First-principles data

monoclinic ZrO2, substitutional Sr impurity at the Zr site (SrZr), charge -1, spin 1/2, about C1 symmetry, nucleus: Zr with 7 O at 2.05 to 2.25 Å, 3.14 Å from the atom with the most spin
functional: hybrid DFT (HSE06)
remark: this charge is never the stable one; the isotropic part lacks core polarization
⁹¹Zr dipolar hyperfine term T (A∥ = a_iso + 2T): 0.14 MHz